HSE06 predicts that Cd2Al2SiGeO8F2 (C2) has a mean distance from the Cd site to its 7 nearest neighbours of 2.409 Å.